First-principles data

A free-standing 0.58 nm diameter [10-10] nanowire of NbSi2 [P6222] (15 atoms per repeat, as Nb5Si10) was studied in r²SCAN (remark: partly reconstructed from the ideal cut), where its average bond length change upon relaxation from the ideal cut equals 1.1 % and its maximum transverse internuclear separation d$_{max}$ in the wire equals 4.8 Å.
Within r²SCAN, a freestanding [110]-oriented nanowire, 0.79 nm in diameter, of OsSi [Pm$\bar{3}$m] (wire stoichiometry Os$_8$Si$_8$, 16 atoms in the 1D unit cell) (remark: magnetic here, unlike the bulk, perhaps spuriously) is found to have an average bond length change upon relaxation from the ideal cut of -2.1 % and a maximum transverse internuclear separation d$_{max}$ in the wire of 6.5 Å.